- Fe₂NdRaO₅ (space group P4/mmm, No. 123): r²SCAN (remark: 4f levels left out) calculated energy band gap 0.6 eV
- SnGa₄ZnBeGeP₈ (space group P4̄2₁m, No. 113): G0W0 with spin-orbit coupling calculated energy band gap 1.8 eV
- film of TiGe₂ on SiGe(001): r²SCAN interface energy 1.26 J/m²
- La₂NBr (space group R3̄m, No. 166): r2SCAN+rVV10 mass of Al taken up in step 1 relative to initial sample mass 2.4 %
- Al(100) deposited on ZnAl₂O₄(100), coincidence cell 3: r2SCAN+rVV10 minimum distance across the interface d_min 1.77 angstrom, interfacial dipole -0.934 eV
- ZnO(101̄0) deposited on ZnGeN₂(100): r2SCAN+rVV10 work of separation 3.17 J/m², minimum distance across the interface d_min 1.85 angstrom, interfacial dipole -0.490 eV
- Pnma Nd2S3(100) on Pnma LaAsTe(001): r2SCAN+rVV10 work of separation 0.909 J/m², minimum distance across the interface d_min 3.02 angstrom, interfacial dipole 0.580 eV
- Au(110)/CuGaTe₂(110) contact: r2SCAN+rVV10 with HSE06 band edges (remark: this method failed a lab check: a barrier's change between two metals on one substrate) n-type Schottky barrier height 0.843 eV, p-type Schottky barrier height 0.357 eV